{"compound": "AB-type thermal ALD of Rh on Rh(111) (A = [RhCl(CO)2]2, B = B2H6)", "system": "doses: 10 Pa for 2 s then 100 Pa for 10 s, with 5 s purges", "method": "a mean-field microkinetic model on rev-vdW-DF2 (worse than guessing on published processes)", "remark": "this model missed its lab check; the model has no sink for the precursor's carbon, so any that stays limits growth; saturation is unsure, as dense layers rebuild the surface; unlimited, CVD-like growth from an endless supply of gas", "net GPC (Rh, 400 °C) [atoms/nm²]": 300}